Simulation summary

formula	case	theory	remark	log₁₀ of the net reaction rate per surface site (s⁻¹) at 150 °C, side reactions ignored	log₁₀ of the net reaction rate per surface site (s⁻¹) at 250 °C, side reactions ignored	log₁₀ of the net reaction rate per surface site (s⁻¹) at 350 °C, side reactions ignored
amorphous SiO2 with 4.1 OH per 100 Å² of surface	reaction O-H* + HfCp(NMe2)3 → O-Hf(C5H5)(NMe2)2* + HNMe2 (HfCp(NMe2)3 = (cyclopentadienyl)tris(dimethylamido)hafnium) at a full inhibitor layer of 1,2,4-triazole (bound by triazole + OH* → C2H2N3* + H2O; 3.4 per nm²), 1.45 nm² slab cell, gas phase at 10 Pa	transition-state theory on ωB97M-V//r²SCAN+rVV10	not checked against measurements; a spectator ligand has slipped on or left its metal; from a constrained structure, not a true saddle; one patch of a glass that a learned potential made; the slab has a lower form; with estimated vibrations	-15.7	-13.6	-12.2